DFT results

Ti(cyclo[CCHCHCHCHCH])(C6H6) adsorbed on Si-terminated C54-TiSi2(111) by rev-vdW-DF2 => shortest bond from adsorbate Ti to surface Si 2.69 Å, shortest bond from adsorbate Ti to surface Ti 2.70 Å, shortest bond from adsorbate C to surface Si 1.96 Å, longest Ti-C bond length within the adsorbate 2.54 Å, longest C-C bond length within the adsorbate 1.43 Å